{"compound": "monoclinic HgC4N3H5Cl2", "space_group": "P21/m", "system": "(011) face, H termination above NH2, HCl (out of HCl2) and C3N, from the bulk band edges", "method": "HSE06", "electron affinity [eV]": 2.70}
{"compound": "hexagonal Al5C3N", "space_group": "P63mc", "system": "(11-20) face, Al5C3N termination above Al5C3N, from the bulk band edges", "method": "HSE06", "electron affinity [eV]": 3.07}
{"compound": "orthorhombic Sn2O(CN2)", "space_group": "Pccn", "system": "(100) face, half a layer of N termination above half a layer of C, Sn, half a layer of N and O, from the bulk band edges", "method": "HSE06", "electron affinity [eV]": 3.37}
{"compound": "rhombohedral CaLaPS", "space_group": "R3m", "system": "(10-17) face, half a layer of Ca termination above P, from the bulk band edges", "method": "HSE06", "electron affinity [eV]": 2.69}
{"compound": "SrFeP2O7", "space_group": "P21/c", "system": "(011) surface, ending in Sr over half a plane of O, Fe and O, from the bulk band edges", "method": "r²SCAN+U", "electron affinity [eV]": 0.91}
{"compound": "triclinic BiZn2VO6", "space_group": "P-1", "system": "(100) face, O termination above O and O, from the bulk band edges", "method": "r2SCAN", "electron affinity [eV]": 3.55}
{"compound": "orthorhombic Ba3Sr4O7", "space_group": "Immm", "system": "(011) face, half a layer of O termination above Sr, O, Sr, O and Ba, from the bulk band edges", "method": "HSE06", "electron affinity [eV]": 0.39}
{"compound": "nitratine (NaNO3)", "space_group": "R-3c", "system": "(10-14) face, O termination above NaNO, from the bulk band edges", "method": "HSE06", "electron affinity [eV]": 2.83}
{"compound": "tetragonal CdSb2", "space_group": "I4122", "system": "(100) face, half a layer of Cd termination above Sb, from the bulk band edges", "method": "r²SCAN+rVV10", "electron affinity [eV]": 4.46}
{"compound": "triclinic Ag2Cu(NO3)4", "space_group": "P-1", "system": "(100) face, 2 O (out of NO3) termination above NO, half a layer of O and N, from the bulk band edges", "method": "r2SCAN", "electron affinity [eV]": 5.67}
{"compound": "monoclinic Ag2PdP2O7", "space_group": "C2/c", "system": "(20-1) face, half a layer of PdO2 termination above O, from the bulk band edges", "method": "r2SCAN", "electron affinity [eV]": 5.51}
{"compound": "tetragonal MgNb2O6", "space_group": "P42/mnm", "system": "(110) face, 2 O termination above O, from the bulk band edges", "method": "HSE06", "electron affinity [eV]": 4.76}
{"compound": "ThO2", "space_group": "Fm-3m", "system": "(331) surface, ending in O over Th, from the bulk band edges", "method": "HSE06", "electron affinity [eV]": 0.05}
{"compound": "triclinic CsPO2S", "space_group": "P-1", "system": "(010) face, S termination above Cs, from the bulk band edges", "method": "r²SCAN+rVV10", "electron affinity [eV]": 0.86}
{"compound": "orthorhombic AlSiP3", "space_group": "Pnma", "system": "(010) face, half a layer of P termination above SiP, from the bulk band edges", "method": "r2SCAN", "electron affinity [eV]": 4.67}
{"compound": "monoclinic Ba2GdCl7", "space_group": "P21/c", "system": "(102) face, 2 Cl termination above Cl, from the bulk band edges", "method": "HSE06", "electron affinity [eV]": 2.26}
{"compound": "orthorhombic Sr3Cu2O5", "space_group": "Immm", "system": "(112) face, O termination above Cu, from the bulk band edges", "method": "r2SCAN", "electron affinity [eV]": 4.00}
{"compound": "CoNb2O6", "space_group": "Pbcn", "system": "(100) surface, ending in half a plane of Co over O, from the bulk band edges", "method": "r²SCAN+U", "electron affinity [eV]": 2.56}
{"compound": "Ni2V2O7", "space_group": "P21/c", "system": "(001) surface, ending in O (out of NiVO) over half a plane of O, NiV (out of NiVO) and O, from the bulk band edges", "method": "HSE06", "electron affinity [eV]": 5.04}
{"compound": "monoclinic BiSbTe3", "space_group": "P21/m", "system": "(10-2) face, Te termination above BiTe, Sb and Te, from the bulk band edges", "method": "r²SCAN+rVV10", "electron affinity [eV]": 4.53}
{"compound": "YAB (YAl3(BO3)4)", "system": "(01-12) face, O termination above YBO (out of YAlB2O2) and O, from the bulk band edges", "method": "HSE06", "electron affinity [eV]": 0.96}
{"compound": "orthorhombic Ca3As4", "space_group": "Fdd2", "system": "(130) face, half a layer of As termination above 2 Ca (out of 3 Ca) and 2 As, from the bulk band edges", "method": "r²SCAN+rVV10", "electron affinity [eV]": 3.42}
{"compound": "monoclinic KAl2Br7", "space_group": "P21/c", "system": "(010) face, 2 Br termination above KBr2, from the bulk band edges", "method": "HSE06", "electron affinity [eV]": 2.44}
{"compound": "TaVO5", "space_group": "P4/n", "system": "(100) surface, ending in O over O and TaVO, from the bulk band edges", "method": "HSE06", "electron affinity [eV]": 5.47}
{"compound": "monoclinic BiCuMgS3", "space_group": "P21/m", "system": "(001) face, S termination above S and Mg, from the bulk band edges", "method": "r2SCAN", "electron affinity [eV]": 4.40}
{"compound": "Bi2O2S", "space_group": "I4/mmm", "system": "(103) surface, ending in O over Bi, from the bulk band edges", "method": "r2SCAN", "electron affinity [eV]": 4.09}
{"compound": "wolframite-type MnMoO4", "system": "(001) face, O termination above O, from the bulk band edges", "method": "r²SCAN+U", "electron affinity [eV]": 5.21}
{"compound": "monoclinic AgMo3O6(PO4)2", "space_group": "P21/m", "system": "(10-1) face, Ag (out of AgMo) termination above 2 O, Mo, O, O, O, O, Mo (out of AgMo) and P, from the bulk band edges", "method": "HSE06", "electron affinity [eV]": 4.53}
{"compound": "orthorhombic MgZnZrO4", "space_group": "Imma", "system": "(001) face, Zn termination above 2 O, from the bulk band edges", "method": "HSE06", "electron affinity [eV]": 2.09}
{"compound": "monoclinic Mg2Ti3O8", "space_group": "C2/m", "system": "(31-1) face, O termination above O and TiO, from the bulk band edges", "method": "r2SCAN", "electron affinity [eV]": 4.33}
{"compound": "monoclinic Co3AsO8", "space_group": "C2/m", "system": "(11-1) face, 2 O termination above 2 Co, from the bulk band edges", "method": "r²SCAN+U", "electron affinity [eV]": 5.47}
{"compound": "triclinic Cr7(PO4)6", "space_group": "P-1", "system": "(010) face, O (out of CrO3) termination above CrO2 (out of CrO3) and P, from the bulk band edges", "method": "HSE06", "electron affinity [eV]": 3.45}